We ran HSE06 on r2SCAN+rVV10 geometries on Mg,Mo co-doped antipolar orthorhombic Pbca HfO₂ with 3.12% Mg and 3.12% Mo on the cation sites (cell and ions relaxed to zero stress, single Hf₃₀MgMoO₆₄ SQS cell) (remark: not checked against measurements) and found that its energy difference from the polar Pca2_1 phase, E − E(Pca2_1) is -11.7 meV per formula unit.

We ran r2SCAN+rVV10 on wurtzite ZnO with Be on 8.33% of the cation sites ((0001) film at +2% biaxial strain, one quasi-random Zn44Be4O48 cell, uniform polarization reversal through the layered hexagonal structure) (remark: not checked against measurements) and found that its ferroelectric switching barrier is 162.5 meV per formula unit, its energy difference between the reversed and initial states at fixed dopant positions is 0.0 meV per formula unit and its P_sp (half the switching charge along c) is 79.3 μC cm⁻².

We ran r2SCAN+rVV10 on one Xe atom in GeS₂ (amorphous) (most stable site in a single supercell, center 3.81 Å from the nearest unperturbed host atom, shortest guest–host distance d(Xe–S) = 3.88 Å, static) (remark: a learned potential made the glass) and found that its highest harmonic frequency of the guest (host atoms fixed) is 40 cm^-1, its 2nd highest harmonic frequency of the guest (host atoms fixed) is 30 cm^-1 and its 3rd highest harmonic eigenfrequency of the guest with the glass immobilised is 30 cm^-1.

When cleavage through a sheet of In on Cu sites in the (111) plane of Cu (Fm-3m) (6.03 In per nm² or 1 per 3 primitive cells of the plane, neutral cell, cut between atomic planes 2.06 Å apart) is calculated with r2SCAN meta-GGA, the cleavage stress σ at an opening of 0.25 Å (unrelaxed) is 13.7 GPa, the cleavage stress σ at an opening of 0.45 Å (unrelaxed) is 16.2 GPa, the cleavage stress σ at an opening of 0.65 Å (unrelaxed) is 15.4 GPa, the cleavage stress σ at an opening of 0.9 Å (unrelaxed) is 12.9 GPa, the cleavage stress σ at an opening of 1.4 Å (unrelaxed) is 7.72 GPa and the cleavage stress σ at an opening of 2.2 Å (unrelaxed) is 2.34 GPa.